DFT results

## CuAgSb2O4 [Pmn21, orthorhombic]
MACE-MPA-0 (machine-learned potential) results
remark: doubtful: it relaxed to a cell whose proportions differ from the given one's by over 8%
volume: 15.2 Å³/atom

## ScAgZn2 [Fm-3m, cubic]
LDA results
volume: 15.2 Å³/atom

## CoGa2 [Fddd, orthorhombic]
r2SCAN results
volume: 14.0 Å³/atom

## Mg2SnSiN4 [I-4, tetragonal]
r2SCAN results
volume: 12.2 Å³/atom

## Hg2Cd3S3Te2 [R3m]
PBEsol results
volume: 28.5 Å³/atom

## SrNbPSe2 [P4/mmm]
LAK results
volume: 26.1 Å³/atom

## RuB [P-6m2, hexagonal], under an applied pressure of 1.5 GPa
PBEsol results
volume: 9.9 Å³/atom

## TiSn2NbSe8 [P3m1]
HSE06+D3(BJ) results
volume: 22.5 Å³/atom

## NaSnSb [P63mc, hexagonal]
LDA results
volume: 29.9 Å³/atom

## Au4B [R-3m], -2.4% biaxial strain in the (0001) plane
PBEsol results
volume: 15.7 Å³/atom

## VS2 [P42/mnm, tetragonal]
OFR2 results
volume: 17.0 Å³/atom

## WMoSi3C5 [R3m]
r2SCAN results
volume: 11.4 Å³/atom